Calculated properties

At the r2SCAN+rVV10 level, ZrCl₄ [P2/c] (remark: without LO-TO splitting) shows a highest zone-center phonon frequency of 405 cm-1.